Simulation summary

At the GGA-PBEsol level, AgCuCoSn (space group F-43m) (at 2.5 GPa) shows an average volume per atom of 14.4 Å³ per atom. According to rigid-ion Morse (force field), BaSr2Sn3O9 (space group P4/mmm) (ε_biax = +0.8% in the (001) plane) has an average volume per atom of 13.8 Å³ per atom. According to r²SCAN, Pb2ScNbO6 (space group Amm2) has a direction-averaged hole mass mh (harmonic mean) of 0.592 m0. According to PET-OMat-S (machine-learned potential), Cd2SbBr (space group R-3m) has a formation energy of -0.28 eV atom⁻¹. According to LDA, orthorhombic germanium monoselenide (ε_biax = -2% in the (100) plane) has a strain energy Es of 6.364 meV atom⁻¹ and an avg. in-plane stress (+ = tension) of -2.222 GPa. According to GGA-PBEsol, ordered Mg0.5Zn0.5Se (space group P3m1) has a calculated energy band gap of 1.43 eV. According to LDA, MgSnS2 (space group P4/nmm) has a me* of 0.58 m0. At the GGA-PBEsol level, NbPtSi2 (space group Pmmm) shows a mass density of 9.923 g/cm3, an average nearest-neighbor distance of 2.654 Å, a lattice constant a of 3.242 Å, a b lattice parameter of 4.204 Å, a lattice constant c of 4.226 Å and a mean distance between the niobium site and the 12 closest atoms of 2.766 Å.